Crystal & Space group & System & Functional & Remark & Result \\
\hline
La6PSb5 & C2/m, monoclinic & - & DFT-PBEsol & - & density of states within about 0.4 eV of the Fermi level 0.226 states/eV per atom \\
YScAuAg & F-43m & - & DFT-PBEsol & - & density of states within about 0.4 eV of the Fermi level 0.893 states/eV per atom \\
Sc3GeS2 & P-3m1, trigonal & cobalt-on-germanium substitution, 1 out of 4 & DFT-PBEsol & - & density of states within about 0.4 eV of the Fermi level 0.517 states/eV per atom \\
ordered Ta7W0.5Mo0.5 & P4/mmm, tetragonal & neutral tungsten-on-tantalum antisite defect (site 4 of 5), supercell of 32 atoms & DFT-PBEsol & - & density of states within about 0.4 eV of the Fermi level 1.154 states/eV per atom \\
Hf3Zr3In & P63/m, hexagonal & - & DFT (LDA) & - & density of states within about 0.4 eV of the Fermi level 1.097 states/eV per atom \\
CaCu6O8 & Fm-3m, cubic & chlorine-on-oxygen substitution, 1 out of 32 & DFT-r2SCAN & - & density of states within about 0.4 eV of the Fermi level 0.450 states/eV per atom \\
Hf5Si3 & P63/mcm & Sc substituting for Hf (15-fold site), 10% Sc & DFT-r2SCAN & - & density of states within about 0.4 eV of the Fermi level 0.449 states/eV per atom \\
CaPuO4 & R-3m, rhombohedral & neutral calcium-on-plutonium antisite defect, supercell of 24 atoms & PBEsol+U & doubtful & density of states within about 0.4 eV of the Fermi level 0.412 states/eV per atom; spin polarisation near the Fermi level 0.42 % \\
ordered Ta0.5Nb0.5C & R3m, rhombohedral & sulfur-on-carbon substitution (site 5 of 8), dopant: S, 4.17% & DFT-PBEsol & - & density of states within about 0.4 eV of the Fermi level 0.344 states/eV per atom \\
Sc4S3 & Cmmm, orthorhombic & neutral vacancy on the sulfur sublattice (site 1 of 2), supercell of 28 atoms & r²SCAN+D3(BJ) & - & density of states within about 0.4 eV of the Fermi level 0.587 states/eV per atom \\
NbWTi2O8 & Cmm2, orthorhombic & neutral vacancy on the titanium sublattice (site 1 of 2), supercell of 24 atoms & SG4 & - & density of states within about 0.4 eV of the Fermi level 0.257 states/eV per atom \\
Ca2Pt4GaSn3 & P-4m2, tetragonal & neutral hydrogen interstitial, supercell of 30 atoms & DFT-r2SCAN & - & density of states within about 0.4 eV of the Fermi level 0.416 states/eV per atom \\
ScRhCu4 & F-43m, cubic & neutral rhodium-on-copper antisite defect, supercell of 24 atoms & DFT-r2SCAN & - & density of states within about 0.4 eV of the Fermi level 0.531 states/eV per atom \\
NbPtS2Se2 & Cm, monoclinic & - & rev-vdW-DF2 & doubtful: it relaxed to a cell whose proportions differ from the given one's by over 8% & density of states within about 0.4 eV of the Fermi level 0.498 states/eV per atom \\
Ca2Ir4ZnGa3 & P-4m2, tetragonal & - & vdW-DF-cx & - & density of states within about 0.4 eV of the Fermi level 0.388 states/eV per atom \\
Fe6BSi2 & P31m, trigonal & neutral vacancy on the iron sublattice (14-fold site), supercell of 27 atoms & r²SCAN+rVV10 & - & density of states within about 0.4 eV of the Fermi level 0.456 states/eV per atom; spin polarisation near the Fermi level -54.48 %; net spin moment of the cell 37.87 μB; largest spin moment on one atom 2.515 μB \\
HfZrGa6 & P4/mmm & neutral Hf-on-Ga antisite (next to 8 Ga and 4 Zr), 32-atom cell & HSE12s & - & density of states within about 0.4 eV of the Fermi level 0.317 states/eV per atom \\
TaPtSe2Te2 & P-3m1, trigonal & phosphorus-on-selenium substitution, 1 out of 8 & optB88-vdW & - & density of states within about 0.4 eV of the Fermi level 0.415 states/eV per atom \\
AgCuIn4 & Cccm & Li substituting for Cu, 1 in 6 & DFT-PBEsol & - & density of states within about 0.4 eV of the Fermi level 0.360 states/eV per atom \\
VMoTaO6 & P-421m, tetragonal & - & MS1 & - & density of states within about 0.4 eV of the Fermi level 0.308 states/eV per atom \\
Ba2SrIn & P4/mmm, tetragonal & tin-on-indium substitution, dopant: Sn, 10% & rev-vdW-DF2 & - & density of states within about 0.4 eV of the Fermi level 1.145 states/eV per atom \\
ScRu3Sn2 & P-3m1 & - & BEEF-vdW & - & density of states within about 0.4 eV of the Fermi level 0.491 states/eV per atom \\
ScTi2Ru3 & P4/mmm, tetragonal & nickel-on-ruthenium substitution (next to 6 Ru and 8 Ti), 1 out of 12 & DFT-PBEsol & - & density of states within about 0.4 eV of the Fermi level 0.382 states/eV per atom \\
AuSb2F12 & P-1, triclinic & neutral hydrogen interstitial, supercell of 30 atoms & TM & doubtful: the average over energy may be far from the value at the Fermi level itself, and can even change the other way & density of states within about 0.4 eV of the Fermi level 0.210 states/eV per atom \\
Ag4Au5Cu & P2/m, monoclinic & - & WC & - & density of states within about 0.4 eV of the Fermi level 0.271 states/eV per atom \\
Hf4S5Te3 & Pm & Se substituting for Te (site 3 of 3), 1 in 6 & r²SCAN+D3(BJ) & doubtful & density of states within about 0.4 eV of the Fermi level 0.127 states/eV per atom \\
Zr5Pb3Te & P63/mcm & neutral Zr vacancy (8-fold site), 36-atom cell & DFT-r2SCAN & - & density of states within about 0.4 eV of the Fermi level 0.557 states/eV per atom \\
Co2AgCu & I4/mmm, tetragonal & - & BEEF-vdW & - & density of states within about 0.4 eV of the Fermi level 1.082 states/eV per atom; spin polarisation near the Fermi level -73.67 %; largest spin moment on one atom 1.761 μB \\
La5Ag2Zn & I4/mcm, tetragonal & neutral lanthanum-on-silver antisite defect, supercell of 32 atoms & HSE03 & - & density of states within about 0.4 eV of the Fermi level 0.951 states/eV per atom \\
Pt2Al3 & P-3m1, trigonal & - & rev-vdW-DF2 & - & density of states within about 0.4 eV of the Fermi level 0.198 states/eV per atom \\
Ba2Au3Si & Pmm2, orthorhombic & zinc-on-gold substitution (next to 2 Si), 1 out of 12 & DFT-PBEsol & - & density of states within about 0.4 eV of the Fermi level 0.555 states/eV per atom \\
La3GeS2 & P-3m1, trigonal & - & DFT-PBEsol & - & density of states within about 0.4 eV of the Fermi level 0.569 states/eV per atom \\